Simulation summary

1. beta-Si3N4, Si-site Hf (HfSi), total magnetization (μB): 1 for q = -1, 0 for q = -2: HSE06 + one-dimensional multiphonon theory (remark: such values missed their lab check badly, and real capture can be far faster) direct multiphonon capture cross-section at 300 K (electron capture at charge -1) 1.2e-17 cm², direct multiphonon capture cross-section at 150 K (electron capture at charge -1) 1.3e-18 cm², direct multiphonon capture cross-section at 450 K (electron capture at charge -1) 3.7e-17 cm², direct multiphonon capture coefficient at 300 K (electron capture at charge -1) 1.7e-10 cm³/s, activation energy of the capture cross-section near 300 K (electron capture at charge -1) 0.08 eV